{"compound": "orthorhombic intermetallic Mg3Au2Ga3", "space_group": "Cmcm", "method": "r2SCAN", "plasma frequency [eV]": 5.34, "rms Fermi velocity ⟨v_F²⟩^(1/2) [×10⁵ m/s]": 7.92, "ρ_0λ product [×10⁻¹⁶ Ω m²]": 15.0, "smallest principal plasma frequency [eV]": 4.11, "maximum plasma energy ħω_p [eV]": 6.16, "figure of merit ρλ along the optimal transport axis [×10⁻¹⁶ Ω m²]": 12.1}
{"compound": "orthorhombic BiSr2BaLi3Sb2", "space_group": "Amm2", "method": "r2SCAN", "E_g (r2SCAN, no SOC) [eV]": 1.19}
{"compound": "hexagonal Tb2Co7B3 (terbium cobalt boride)", "space_group": "P6/mmm", "method": "r2SCAN", "nearest-neighbour Co–B distance [Å]": 2.05, "nearest-neighbour spacing d(Co–Co) [Å]": 2.42, "nearest-neighbour Tb–Co distance [Å]": 2.87}
{"compound": "orthorhombic GaSc4SbN", "space_group": "Cmcm", "method": "r2SCAN", "mean net atomic charge of Sc from Bader analysis [e]": 1.51, "mean net atomic charge of Ga from Bader analysis [e]": -2.10, "mean net atomic charge of Sb from Bader analysis [e]": -1.95, "mean net atomic charge of N from Bader analysis [e]": -2.00}
{"compound": "tetragonal Ti4FeSb2 (titanium iron antimonide)", "space_group": "I4/mcm", "method": "r2SCAN", "net spin moment [μ_B/atom]": 0.00}
{"compound": "cubic intermetallic Y2RhPd", "space_group": "Fm-3m", "method": "r2SCAN", "nearest-neighbour Y–Pd distance [Å]": 2.99, "nearest-neighbour Y–Rh distance [Å]": 2.99}
{"compound": "HfTiSi2O8", "space_group": "I-4m2", "method": "r2SCAN", "mean net atomic charge of Hf from Bader analysis [e]": 2.80, "mean net atomic charge of Ti from Bader analysis [e]": 2.42, "mean net atomic charge of Si from Bader analysis [e]": 3.32, "mean net atomic charge of O from Bader analysis [e]": -1.48}
{"compound": "tetragonal intermetallic RhAu8", "space_group": "I4/mmm", "method": "r2SCAN", "interband ε_2 at 3 eV": 9.2, "interband ε_2 at 5 eV": 5.4}
{"compound": "monoclinic Li3Bi2ScS6 (lithium bismuth scandium sulfide)", "space_group": "C2/m", "method": "r2SCAN", "electric field gradient V_zz at Bi [×10²¹ V/m²]": 1.55, "EFG asymmetry parameter η at the Bi site": 0.33, "magnitude of C_Q(Bi) [MHz]": 15.8, "position of the highest-frequency peak in the bismuth NQR spectrum [MHz]": 2.61, "electric field gradient V_zz at Sc [×10²¹ V/m²]": -0.35, "EFG asymmetry parameter η at the Sc site": 0.62}
{"compound": "HfMnCo2", "space_group": "Fm-3m", "method": "r2SCAN", "average Bader volume per Hf atom [Å³]": 12.8, "average Bader volume per Mn atom [Å³]": 12.3, "average Bader volume per Co atom [Å³]": 14.9}
{"compound": "orthorhombic HgAg2SF2", "space_group": "Cmcm", "method": "HSE06", "calculated minimum vertical gap between the valence and conduction bands [eV]": 2.51, "calculated E_gap with SO coupling [eV]": 2.18, "calculated smallest direct gap including spin–orbit coupling (SOC) [eV]": 2.51}
{"compound": "tetragonal AlAs (aluminum arsenide)", "space_group": "P42/mnm", "method": "r2SCAN", "nearest-neighbour Al–As distance [Å]": 2.44}
{"compound": "cubic Mn2RhGe (manganese rhodium germanide)", "space_group": "F-43m", "method": "r2SCAN", "interband ε_2 at 0.5 eV": 36, "interband ε_2 at 0.75 eV": 26, "interband ε_2 at 1 eV": 18, "interband ε_2 at 1.25 eV": 16, "interband ε_2 at 1.5 eV": 17, "interband ε_2 at 2 eV": 14}
{"compound": "orthorhombic MgMnHfS4 (magnesium manganese hafnium sulfide)", "space_group": "Imma", "method": "r2SCAN", "mean net atomic charge of Mg from Bader analysis [e]": 1.68, "mean net atomic charge of Mn from Bader analysis [e]": 1.31, "mean net atomic charge of Hf from Bader analysis [e]": 2.30, "mean net atomic charge of S from Bader analysis [e]": -1.32}
{"compound": "YCu2Sn2", "space_group": "P4/nmm", "method": "r2SCAN", "electric field gradient V_zz at Y [×10²¹ V/m²]": 3.07, "EFG asymmetry parameter η at the Y site": 0.00}
{"compound": "monoclinic Np2Tc3Si4 (neptunium technetium silicide)", "space_group": "P21/c", "method": "r2SCAN", "shear modulus G [GPa]": 81.5, "tensile modulus [GPa]": 207, "Poisson's coefficient ν": 0.27, "crystal density [g/cc]": 9.65, "bulk modulus of elasticity [GPa]": 147, "elastic anisotropy (universal index)": 0.21}